[r²SCAN] Y6CoIn2 (space group Imm2): number of 4d electrons per yttrium atom in filled states = 2.0, centroid of the occupied Y 4d PDOS (EF = 0) = -1.28 eV, number of 3d electrons per cobalt atom in filled states = 7.9, centroid of the occupied Co 3d PDOS (EF = 0) = -1.73 eV, number of 5s electrons per indium atom in filled states = 1.2, centroid of the occupied In 5s PDOS (EF = 0) = -5.61 eV
[r²SCAN] Ba2TbSbO6 (space group Fm-3m, #225): number of 5p electrons per antimony atom in filled states = 1.1, barycentre of the filled part of the Sb 5p band referenced to the valence band edge Ev = -3.98 eV, number of 2p electrons per oxygen atom in filled states = 5.1, barycentre of the filled part of the O 2p band referenced to the valence band edge Ev = -1.64 eV
[r2SCAN+U] Na2Mn2Fe(PO4)3 (space group C2, #5): number of 2p electrons per oxygen atom in filled states = 5.1, barycentre of the filled part of the O 2p band referenced to the valence band edge Ev = -4.46 eV
[r²SCAN] BaRhAs2 (space group Fmm2, #42): number of 5p electrons per barium atom in filled states = 6.0, centroid of the occupied Ba 5p PDOS (EF = 0) = -13.83 eV, number of 4d electrons per rhodium atom in filled states = 8.3, centroid of the occupied Rh 4d PDOS (EF = 0) = -3.36 eV, number of 4s electrons per arsenic atom in filled states = 1.7, centroid of the occupied As 4s PDOS (EF = 0) = -11.19 eV
[r²SCAN] Y4Fe3Al16 (space group P4/mmm, #123): number of 4d electrons per yttrium atom in filled states = 2.6, centroid of the occupied Y 4d PDOS (EF = 0) = -2.47 eV, number of 3d electrons per iron atom in filled states = 7.0, centroid of the occupied Fe 3d PDOS (EF = 0) = -2.13 eV, number of 3p electrons per aluminum atom in filled states = 2.1, centroid of the occupied Al 3p PDOS (EF = 0) = -3.20 eV
[r2SCAN+U] TlUCl4 (space group C2/c, #15): number of 3p electrons per chlorine atom in filled states = 5.4, barycentre of the filled part of the Cl 3p band referenced to the valence band edge Ev = -3.65 eV
[r²SCAN] Sr6CdHf(BO3)6 (space group R-3, #148): number of 2p electrons per oxygen atom in filled states = 5.1, barycentre of the filled part of the O 2p band referenced to the valence band edge Ev = -2.38 eV
[r²SCAN] Hf2Rh5AlB2 (space group P4/mbm, #127): number of 5d electrons per hafnium atom in filled states = 2.8, centroid of the occupied Hf 5d PDOS (EF = 0) = -3.78 eV, number of 4d electrons per rhodium atom in filled states = 8.2, centroid of the occupied Rh 4d PDOS (EF = 0) = -3.81 eV, number of 3p electrons per aluminum atom in filled states = 2.2, centroid of the occupied Al 3p PDOS (EF = 0) = -4.00 eV